Simulation summary

We ran r2SCAN on Pt4Cu5 (I4/mmm) and found that its bulk modulus K is 206 GPa.
When monoclinic CsAsS3 (C2/m) is calculated with r2SCAN+rVV10, for its lowest face, the γs is 0.14 J m-2 and the ionisation energy (IE) for this crystal face is 4.28 eV.
When hexagonal RbSc2B2O2 (P-6m2) is calculated with r2SCAN, the volume per atom is 12.6 Å³/atom.
We ran r2SCAN on the (102) monoclinic ordered Ge0.2Si0.8C surface (P21) and found that its surface energy γ is 2.49 J m-2.
We ran r2SCAN+rVV10 on tetragonal Hf3AgTe (P4/nmm) and found that its volume per atom is 22.2 Å³/atom.
We ran LDA on cubic Ca3ZnO4 (I-43m) (compare: mixture) and found that its LDA equilibrium volume is 12.07 Å³/atom and its LDA-calculated formation enthalpy ΔHf at 0 K is -2.858 eV atom⁻¹.
When monoclinic Cu2HgSnSe3S (Cm) is calculated with r2SCAN, the magnetization M is 0.00 μB per atom.
We ran r2SCAN on hexagonal Sc3SiB4 (P-6m2) and found that its magnetization M is 0.00 μB per atom.
In the lab, Ag2GeO3 (phase not stated) shows a band gap of 1.8 eV. We ran DD-r2SCANH with spin-orbit coupling on orthorhombic Ag2GeO3 (P212121) and found that its calculated VBM–CBM gap is 1.75 eV.
We ran r2SCAN+U on cubic Cu3NbO4 (I23) and found that its density is 5.40 g/cm^3 and its energy above the lowest-energy combination of other phases is 98 meV/atom.
We ran the study of doping limits (r2SCAN, against HSE06's band edges) on In12AlP13 (R3) and found that its p-type doping limit relative to the valence band maximum is -0.22 eV and its n-type doping limit below the conduction band minimum is -0.79 eV.
We ran r2SCAN on MgAl12 (R-3) and found that its bulk modulus K is 87 GPa.
We ran r2SCAN+rVV10 on monoclinic ordered Ga1.5Al0.5Se3 (P2/m) and found that its volume per atom is 25.1 Å³/atom.
When orthorhombic RbIn2Te4 (Cmce) is calculated with r2SCAN+rVV10, the density is 5.27 g/cm^3, the energy above the lowest-energy combination of other phases is 47 meV/atom and the atomisation energy per atom is 2.92 eV atom⁻¹.
We ran r2SCAN on the (01-13) trigonal Ga23Si2As12P11 surface (P3m1) (remark: may be polar) and found that its surface energy γ is 0.89 J m-2.
When trigonal Te2Se (P-3m1) is calculated with rev-vdW-DF2, the E_f is 0.02 eV atom⁻¹.